{"formula": "Sc3Rb2CuO6", "sg": "C2/m", "xc": "SevenNet-l3i5 (machine-learned potential)", "bulk modulus [GPa]": 77}
{"formula": "OsMn₂Si", "sg": "Pmmm", "xc": "PBEsol", "remark": "doubtful", "bulk modulus [GPa]": 260}
{"formula": "Sn₂ZnCrO₆", "sg": "R3", "xc": "PBEsol", "bulk modulus [GPa]": 140}
{"formula": "Cd₃MgSeTe₃", "sg": "Amm2", "xc": "PBEsol", "bulk modulus [GPa]": 42}
{"formula": "BaPdNiGa", "sg": "R3m", "xc": "MACE-MPA-0 (machine-learned potential)", "bulk modulus [GPa]": 50}
{"formula": "Mo₄CoNb₃", "sg": "P4/mmm", "xc": "PBEsol", "bulk modulus [GPa]": 231}
{"formula": "AgZn2GaTe4", "sg": "I-42m", "xc": "PBEsol", "bulk modulus [GPa]": 50}
{"formula": "WV₄Hf", "sg": "F-43m", "xc": "PET-OMat-S (machine-learned potential)", "bulk modulus [GPa]": 173}
{"formula": "Al₂PAs", "sg": "R-3m", "xc": "PBEsol", "bulk modulus [GPa]": 71}
{"formula": "GaBa₂Te₄", "sg": "P2₁/m", "xc": "PET-OMat-S (machine-learned potential)", "bulk modulus [GPa]": 24}
{"formula": "LuHOSe", "sg": "P21/m", "xc": "MACE-MPA-0 (machine-learned potential)", "bulk modulus [GPa]": 59}
{"formula": "Co₂Y₂Te", "sg": "P-6m2", "xc": "HSE06", "remark": "doubtful", "bulk modulus [GPa]": 78}